We ran G0W0@ωB97X-D3(BJ)//ωB97X-D3(BJ) on gaseous Si(OMe)3(acac) (name: (acetylacetonato)trimethoxysilane) and found that its ionization energy of occupied level 1, counted from the highest, degenerate levels grouped is 9.3 eV, its ionization energy of occupied level 2, counted from the highest, degenerate levels grouped is 9.8 eV, its ionization energy of occupied level 3, counted from the highest, degenerate levels grouped is 10.2 eV, its ionization energy of occupied level 4, counted from the highest, degenerate levels grouped is 10.5 eV, its ionization energy of occupied level 5, counted from the highest, degenerate levels grouped is 10.9 eV and its ionization energy of occupied level 6, counted from the highest, degenerate levels grouped is 10.9 eV.
When gaseous SbMe3 (name: trimethylantimony) is calculated with G0W0@ωB97X-D3(BJ)//ωB97X-D3(BJ), the ionization energy of occupied level 1, counted from the highest, degenerate levels grouped is 8.5 eV.
When gaseous SnH3(CF3) (name: trihydrido(trifluoromethyl)tin) is calculated with G0W0@ωB97X-D3(BJ)//ωB97X-D3(BJ), the ionization energy of occupied level 1, counted from the highest, degenerate levels grouped is 11.6 eV.
When gaseous InCl2(NiPr2) (name: dichloro(diisopropylamido)indium) is calculated with G0W0@ωB97X-D3(BJ)//ωB97X-D3(BJ), the ionization energy of occupied level 1, counted from the highest, degenerate levels grouped is 8.5 eV.
When gaseous Mn(MeCp) (name: (methylcyclopentadienyl)manganese) is calculated with G0W0@ωB97X-D3(BJ)//ωB97X-D3(BJ) (remark: not checked against measurements), the ionization energy of occupied level 1, counted from the highest, degenerate levels grouped is 6.9 eV, the ionization energy of occupied level 2, counted from the highest, degenerate levels grouped is 8.1 eV, the ionization energy of occupied level 3, counted from the highest, degenerate levels grouped is 8.3 eV, the ionization energy of occupied level 4, counted from the highest, degenerate levels grouped is 8.6 eV, the ionization energy of occupied level 5, counted from the highest, degenerate levels grouped is 8.8 eV and the ionization energy of occupied level 6, counted from the highest, degenerate levels grouped is 11.9 eV.
When gaseous BPhCl2 (name: dichloro(phenyl)borane) is calculated with G0W0@ωB97X-D3(BJ)//ωB97X-D3(BJ), the ionization energy of occupied level 1, counted from the highest, degenerate levels grouped is 9.6 eV, the ionization energy of occupied level 2, counted from the highest, degenerate levels grouped is 11.5 eV, the ionization energy of occupied level 3, counted from the highest, degenerate levels grouped is 11.6 eV, the ionization energy of occupied level 4, counted from the highest, degenerate levels grouped is 11.9 eV, the ionization energy of occupied level 5, counted from the highest, degenerate levels grouped is 12.6 eV and the ionization energy of occupied level 6, counted from the highest, degenerate levels grouped is 12.8 eV.
When gaseous C6H5I (name: iodobenzene) is calculated with G0W0@ωB97X-D3(BJ)//ωB97X-D3(BJ), the ionization energy of occupied level 1, counted from the highest, degenerate levels grouped is 8.8 eV, the ionization energy of occupied level 2, counted from the highest, degenerate levels grouped is 9.6 eV, the ionization energy of occupied level 3, counted from the highest, degenerate levels grouped is 9.8 eV, the ionization energy of occupied level 4, counted from the highest, degenerate levels grouped is 10.6 eV, the ionization energy of occupied level 5, counted from the highest, degenerate levels grouped is 11.8 eV and the ionization energy of occupied level 6, counted from the highest, degenerate levels grouped is 12.7 eV.
We ran G0W0@ωB97X-D3(BJ)//ωB97X-D3(BJ) on gaseous borazine and found that its ionization energy of occupied level 1, counted from the highest, degenerate levels grouped is 10.5 eV, its ionization energy of occupied level 2, counted from the highest, degenerate levels grouped is 12.1 eV, its ionization energy of occupied level 3, counted from the highest, degenerate levels grouped is 13.0 eV, its ionization energy of occupied level 4, counted from the highest, degenerate levels grouped is 14.2 eV, its ionization energy of occupied level 5, counted from the highest, degenerate levels grouped is 15.2 eV and its ionization energy of occupied level 6, counted from the highest, degenerate levels grouped is 18.0 eV.
When gaseous Ru(PhEt)(cod) (name: (1,5-cyclooctadiene)(ethylbenzene)ruthenium) is calculated with G0W0@ωB97X-D3(BJ)//ωB97X-D3(BJ) (remark: not checked against measurements), the ionization energy of occupied level 1, counted from the highest, degenerate levels grouped is 6.7 eV, the ionization energy of occupied level 2, counted from the highest, degenerate levels grouped is 6.8 eV, the ionization energy of occupied level 3, counted from the highest, degenerate levels grouped is 7.3 eV, the ionization energy of occupied level 4, counted from the highest, degenerate levels grouped is 7.8 eV, the ionization energy of occupied level 5, counted from the highest, degenerate levels grouped is 8.7 eV and the ionization energy of occupied level 6, counted from the highest, degenerate levels grouped is 10.2 eV.
When gaseous SnMe2(NMe2) (name: (dimethylamido)dimethyltin) is calculated with G0W0@ωB97X-D3(BJ)//ωB97X-D3(BJ) (remark: not checked against measurements), the ionization energy of occupied level 1, counted from the highest, degenerate levels grouped is 7.0 eV, the ionization energy of occupied level 2, counted from the highest, degenerate levels grouped is 8.0 eV, the ionization energy of occupied level 3, counted from the highest, degenerate levels grouped is 8.9 eV, the ionization energy of occupied level 4, counted from the highest, degenerate levels grouped is 9.9 eV, the ionization energy of occupied level 5, counted from the highest, degenerate levels grouped is 10.3 eV and the ionization energy of occupied level 6, counted from the highest, degenerate levels grouped is 10.7 eV.
When gaseous RuF5 (name: ruthenium pentafluoride) is calculated with G0W0@ωB97X-D3(BJ)//ωB97X-D3(BJ) (remark: not checked against measurements), the ionization energy of occupied level 1, counted from the highest, degenerate levels grouped is 13.4 eV, the ionization energy of occupied level 2, counted from the highest, degenerate levels grouped is 14.5 eV, the ionization energy of occupied level 3, counted from the highest, degenerate levels grouped is 15.0 eV, the ionization energy of occupied level 4, counted from the highest, degenerate levels grouped is 15.3 eV, the ionization energy of occupied level 5, counted from the highest, degenerate levels grouped is 15.7 eV and the ionization energy of occupied level 6, counted from the highest, degenerate levels grouped is 15.7 eV.
When gaseous CuCp(NMe3) (name: (cyclopentadienyl)(trimethylamine)copper) is calculated with G0W0@ωB97X-D3(BJ)//ωB97X-D3(BJ) (remark: not checked against measurements), the ionization energy of occupied level 1, counted from the highest, degenerate levels grouped is 6.7 eV, the ionization energy of occupied level 2, counted from the highest, degenerate levels grouped is 7.9 eV, the ionization energy of occupied level 3, counted from the highest, degenerate levels grouped is 8.6 eV, the ionization energy of occupied level 4, counted from the highest, degenerate levels grouped is 9.2 eV, the ionization energy of occupied level 5, counted from the highest, degenerate levels grouped is 11.2 eV and the ionization energy of occupied level 6, counted from the highest, degenerate levels grouped is 12.0 eV.